Crystal; Space group; System; Theory; Remark; Result
CuPt-type In0.5Ga0.5As; -; neutral indium on the gallium site, 28-site supercell, all Δμ = 0 relative to the elemental phases; SevenNet-0+D3(BJ) (machine-learned potential); -; defect formation enthalpy ΔHf 0.21 eV
BaPtSb; #187; (11-20) slab, t_film = 4.6 Å; r²SCAN; doubtful: it includes the strain energy of another functional's geometry; E_surf 0.63 J/m^2